First-principles data

Q: What does PBEsol (partly with r2SCAN force constants) + T-matrix and Boltzmann transport give for Hf on C's site in 3C-SiC (F-43m) (neutral, Hf relaxed off the site, like an interstitial beside a vacancy, 1e20 defects/cm³) (remark: the same calculation in r2SCAN missed its lab check; may not be converged in the phonon mesh; from a small supercell, whose images affect the defect strongly)?
A: The lattice thermal conductivity reduction at 300 K is 77 % and the 1/κ_defective − 1/κ_pristine at 300 K is 6.8 m K/kW.

Q: What does PBEsol (partly with r2SCAN force constants) + T-matrix and Boltzmann transport give for silicon at an interstitial site in wurtzite GaN (charge state +4, free-carrier scattering neglected, defect concentration 1 × 10²⁰ cm⁻³, directionally averaged) (remark: the same calculation in r2SCAN missed its lab check on dopants that give free carriers; the defect's scattering is probably a little low)?
A: The lattice thermal conductivity reduction at 300 K is 65 % and the 1/κ_defective − 1/κ_pristine at 300 K is 8.3 m K/kW.

Q: What does r2SCAN + T-matrix and Boltzmann transport give for nitrogen replacing oxygen in wurtzite ZnO (P63mc) (charge state -1, free-carrier scattering neglected, defect concentration 1 × 10²⁰ cm⁻³, directionally averaged) (remark: this method missed its lab check on dopants that give free carriers; the defect's scattering is probably a little low)?
A: The lattice thermal conductivity reduction at 300 K is 5.7 % and the 1/κ_defective − 1/κ_pristine at 300 K is 1.3 m K/kW.

Task: estimate the PBEsol (partly with r2SCAN force constants) + T-matrix and Boltzmann transport result for hydrogen replacing phosphorus in zinc-blende AlP (off-centre H configuration, q = +2, n_def = 1 × 10^20 cm^-3, phonon–electron scattering omitted) (remark: the same calculation in r2SCAN missed its lab check on dopants that give free carriers; the defect's scattering is probably a little low).
Answer: lattice thermal conductivity reduction at 300 K 60 % and 1/κ_defective − 1/κ_pristine at 300 K 18 m K/kW

Task: estimate the PBEsol (partly with r2SCAN force constants) + T-matrix and Boltzmann transport result for iron at an interstitial site in wurtzite AlN (charge state +2, free-carrier scattering neglected, defect concentration 1 × 10²⁰ cm⁻³, directionally averaged) (remark: the same calculation in r2SCAN missed its lab check on dopants that give free carriers; the defect's scattering is probably a little low).
Answer: lattice thermal conductivity reduction at 300 K 51 % and 1/κ_defective − 1/κ_pristine at 300 K 3.3 m K/kW

Task: estimate the HSE06 (partly with r2SCAN force constants) + T-matrix and Boltzmann transport result for lithium at an interstitial site in α-Al2O3 (R-3c) (charge state +1, free-carrier scattering neglected, defect concentration 1 × 10²⁰ cm⁻³, directionally averaged) (remark: the same calculation in r2SCAN missed its lab check on dopants that give free carriers; the defect's scattering is probably a little low).
Answer: lattice thermal conductivity reduction at 300 K 7.6 % and 1/κ_defective − 1/κ_pristine at 300 K 2.2 m K/kW

Q: What does HSE06 (partly with r2SCAN force constants) + T-matrix and Boltzmann transport give for cobalt replacing aluminum in B3 AlAs (1 × 10^20 defects per cm^3, each with charge -1 and 3 unpaired electrons, no phonon scattering by free carriers) (remark: the same calculation in r2SCAN missed its lab check on dopants that give free carriers; the defect's scattering is probably a little low; leaves out scattering by the defect's spin or reorientation)?
A: The lattice thermal conductivity reduction at 300 K is 42 % and the 1/κ_defective − 1/κ_pristine at 300 K is 7.3 m K/kW.

Task: estimate the HSE06 (partly with r2SCAN force constants) + T-matrix and Boltzmann transport result for chromium replacing magnesium in B1 MgO (1 × 10^20 defects per cm^3, each with charge +1 and 3 unpaired electrons, no phonon scattering by free carriers) (remark: the same calculation in r2SCAN missed its lab check on dopants that give free carriers; the defect's scattering is probably a little low; leaves out scattering by the defect's spin or reorientation).
Answer: lattice thermal conductivity reduction at 300 K 9.2 % and 1/κ_defective − 1/κ_pristine at 300 K 1.8 m K/kW

Q: What does PBEsol (partly with r2SCAN force constants) + T-matrix and Boltzmann transport give for substitutional lead in diamond cubic Si (neutral point defects, number density 1·10²⁰ cm⁻³) (remark: the same calculation in r2SCAN missed its lab check)?
A: The lattice thermal conductivity reduction at 300 K is 61 % and the 1/κ_defective − 1/κ_pristine at 300 K is 12 m K/kW.

Q: What does r2SCAN + T-matrix and Boltzmann transport give for carbon replacing oxygen in monoclinic HfO2 (P21/c) (3-fold O site, q = -2, 1e20 cm⁻³ defects, no phonon-carrier scattering, isotropic average) (remark: this method missed its lab check on dopants that give free carriers; the defect's scattering is probably a little low; the host's anharmonic force constants fit less well than usual)?
A: The lattice thermal conductivity reduction at 300 K is 15 % and the 1/κ_defective − 1/κ_pristine at 300 K is 13 m K/kW.

Task: estimate the PBEsol (partly with r2SCAN force constants) + T-matrix and Boltzmann transport result for interstitial Zn in C (Fd-3m) (neutral, 1e20 defects/cm³) (remark: the same calculation in r2SCAN missed its lab check; from a small supercell, whose images affect the defect strongly).
Answer: lattice thermal conductivity reduction at 300 K 81 % and 1/κ_defective − 1/κ_pristine at 300 K 1.9 m K/kW

Task: estimate the r2SCAN + T-matrix and Boltzmann transport result for nitrogen replacing arsenic in ZB GaAs (neutral point defects, number density 1·10²⁰ cm⁻³) (remark: this method missed its lab check).
Answer: lattice thermal conductivity reduction at 300 K 26 % and 1/κ_defective − 1/κ_pristine at 300 K 8.3 m K/kW

Task: estimate the PBEsol (partly with r2SCAN force constants) + T-matrix and Boltzmann transport result for carbon replacing gallium in alpha-Ga2O3 (q = +1, C relaxed off-site, no electron–phonon scattering, defect density 1e20 cm⁻³, isotropic average) (remark: the same calculation in r2SCAN missed its lab check on dopants that give free carriers; the defect's scattering is probably a little low).
Answer: lattice thermal conductivity reduction at 300 K 20 % and 1/κ_defective − 1/κ_pristine at 300 K 16 m K/kW

Task: estimate the HSE06 (partly with r2SCAN force constants) + T-matrix and Boltzmann transport result for interstitial F in zinc-blende GeSi (F-43m) (ordered model, charge -1, no free-carrier scattering, 1e20 defects/cm³) (remark: the same calculation in r2SCAN missed its lab check on dopants that give free carriers; the real, disordered material conducts heat much less well).
Answer: lattice thermal conductivity reduction at 300 K 32 % and 1/κ_defective − 1/κ_pristine at 300 K 3.5 m K/kW

Task: estimate the HSE06 (partly with r2SCAN force constants) + T-matrix and Boltzmann transport result for Ti on In's site in zinc-blende InP (F-43m) (charge +1, no free-carrier scattering, 1e20 defects/cm³) (remark: the same calculation in r2SCAN missed its lab check on dopants that give free carriers; the defect's scattering is probably a little low).
Answer: lattice thermal conductivity reduction at 300 K 58 % and 1/κ_defective − 1/κ_pristine at 300 K 19 m K/kW

Q: What does HSE06 (partly with r2SCAN force constants) + T-matrix and Boltzmann transport give for titanium replacing indium in ZnInGaO4 (R3m) (ordered structure, charge state +1, phonon-carrier scattering neglected, defect concentration 1×10²⁰ cm⁻³, directionally averaged) (remark: the same calculation in r2SCAN missed its lab check on dopants that give free carriers; the defect's scattering is probably a little low; the change in the bonds probably reaches beyond the atoms calculated; the real, disordered material conducts heat much less well; probably a little high, from the phonon mesh)?
A: The lattice thermal conductivity reduction at 300 K is 12 % and the 1/κ_defective − 1/κ_pristine at 300 K is 5.2 m K/kW.

Q: What does r2SCAN + T-matrix and Boltzmann transport give for fluorine at an interstitial site in wurtzite BeO (P63mc) (charge state -1, free-carrier scattering neglected, defect concentration 1 × 10²⁰ cm⁻³, directionally averaged) (remark: this method missed its lab check on dopants that give free carriers; the defect's scattering is probably a little low)?
A: The lattice thermal conductivity reduction at 300 K is 60 % and the 1/κ_defective − 1/κ_pristine at 300 K is 4.3 m K/kW.

Q: What does HSE06 (partly with r2SCAN force constants) + T-matrix and Boltzmann transport give for interstitial Li in cubic BAs (F-43m) (charge +1, no free-carrier scattering, 1e20 defects/cm³) (remark: the same calculation in r2SCAN missed its lab check on dopants that give free carriers)?
A: The lattice thermal conductivity reduction at 300 K is 79 % and the 1/κ_defective − 1/κ_pristine at 300 K is 2.3 m K/kW.